Computed values

We ran DFT-r2SCAN on S_As in LaAuAsH (P3m1) (1 out of 8) and found that its lattice constant a is 4.386 Å, its lattice constant c is 4.555 Å, its mean distance from the doped site to its 3 nearest neighbours is 2.933 Å and its change in volume per atom is 0.676 %.
We ran DFT-PBEsol on Ir_Co in TaCoCuAl (F-43m) (1 out of 8) and found that its calculated gap between filled and empty levels is 0.000 eV.